{"compound": "ThNa2K2O4", "space_group": "C2/m", "method": "MACE-MPA-0 (machine-learned potential)", "remark": "without LO-TO splitting", "highest phonon wavenumber at q = 0 (without LO–TO splitting) [cm-1]": 497}
{"compound": "ThLi2Br6", "space_group": "P-31m", "method": "MACE-MPA-0+D3(BJ) (machine-learned potential)", "remark": "without LO-TO splitting", "highest phonon wavenumber at q = 0 (without LO–TO splitting) [cm-1]": 277}